Computed values

LaPd4Au [Cmmm] / DFT (r2SCAN) / D(E<sub>F</sub>) with spin-orbit interaction 0.48 per eV per atom
CrRhIr<sub>3</sub> [Cm, monoclinic] / DFT (r2SCAN) / D(E<sub>F</sub>) with spin-orbit interaction 0.85 per eV per atom / cohesive energy E<sub>c</sub> including the spin-orbit interaction 5.72 eV/atom
ScIr<sub>4</sub>B [P6/mmm, hexagonal] / DFT (r2SCAN) / D(E<sub>F</sub>) with spin-orbit interaction 0.74 per eV per atom / cohesive energy E<sub>c</sub> including the spin-orbit interaction 6.37 eV/atom
La<sub>2</sub>Pt<sub>3</sub>AuZn<sub>4</sub> [P-4m2, tetragonal] / DFT (r2SCAN) / D(E<sub>F</sub>) with spin-orbit interaction 0.52 per eV per atom
Pd<sub>6</sub>InSb [P4/mmm, tetragonal] / DFT (r2SCAN) / D(E<sub>F</sub>) with spin-orbit interaction 0.16 per eV per atom
Ir2Ga [Cmc21] / DFT (r2SCAN) / D(E<sub>F</sub>) with spin-orbit interaction 0.69 per eV per atom
La<sub>8</sub>Sn<sub>2</sub>Ge [C2/m, monoclinic] / DFT (r2SCAN) / D(E<sub>F</sub>) with spin-orbit interaction 1.04 per eV per atom
Ti<sub>2</sub>VPtN [P4/mmm, tetragonal] / DFT (r2SCAN) / D(E<sub>F</sub>) with spin-orbit interaction 0.33 per eV per atom / cohesive energy E<sub>c</sub> including the spin-orbit interaction 6.02 eV/atom
La2Ce3PuN6 [C2/m] / DFT (r2SCAN) / D(E<sub>F</sub>) with spin-orbit interaction 0.74 per eV per atom
MoIrPt<sub>2</sub> [Pmm2, orthorhombic] / DFT (r2SCAN) / D(E<sub>F</sub>) with spin-orbit interaction 0.74 per eV per atom
RhIrSi [F-43m] / DFT (r2SCAN) / D(E<sub>F</sub>) with spin-orbit interaction 0.76 per eV per atom / cohesive energy E<sub>c</sub> including the spin-orbit interaction 6.06 eV/atom
Ir<sub>2</sub>GaB [Cmcm, orthorhombic] / DFT (r2SCAN) / D(E<sub>F</sub>) with spin-orbit interaction 0.29 per eV per atom
BaAg3Sn2 [C2/m] / DFT (r2SCAN) / D(E<sub>F</sub>) with spin-orbit interaction 0.50 per eV per atom
Nb<sub>6</sub>SnBi [Pm-3, cubic] / DFT (r2SCAN) / D(E<sub>F</sub>) with spin-orbit interaction 1.13 per eV per atom
Rh<sub>8</sub>GeSb<sub>2</sub> [Immm, orthorhombic] / DFT (r2SCAN) / D(E<sub>F</sub>) with spin-orbit interaction 0.36 per eV per atom
Ca<sub>2</sub>Au<sub>6</sub>Ge [Fm-3m, cubic] / DFT (r2SCAN) / D(E<sub>F</sub>) with spin-orbit interaction 0.37 per eV per atom
Cs2OsP2 [Ibam] / r²SCAN+rVV10 / D(E<sub>F</sub>) with spin-orbit interaction 0.59 per eV per atom
K<sub>6</sub>BiF<sub>12</sub> [R-3, rhombohedral] / DFT (r2SCAN) / D(E<sub>F</sub>) with spin-orbit interaction 0.64 per eV per atom
Pd6Au2B [Fm-3m] / DFT (r2SCAN) / D(E<sub>F</sub>) with spin-orbit interaction 0.29 per eV per atom
Ti<sub>3</sub>Au<sub>2</sub>Zn<sub>4</sub> [C2/m, monoclinic] / DFT (r2SCAN) / D(E<sub>F</sub>) with spin-orbit interaction 0.54 per eV per atom
HfZrAs2 [P-6m2] / DFT (r2SCAN) / D(E<sub>F</sub>) with spin-orbit interaction 0.30 per eV per atom
BaIn<sub>11</sub>Sn [C2/m, monoclinic] / DFT (r2SCAN) / D(E<sub>F</sub>) with spin-orbit interaction 0.49 per eV per atom
HfPd<sub>5</sub>Zn<sub>4</sub> [P4/mmm, tetragonal] / DFT (r2SCAN) / D(E<sub>F</sub>) with spin-orbit interaction 0.40 per eV per atom
La<sub>3</sub>Ag<sub>4</sub>Sn<sub>2</sub>Ge<sub>2</sub> [Immm, orthorhombic] / DFT (r2SCAN) / D(E<sub>F</sub>) with spin-orbit interaction 0.25 per eV per atom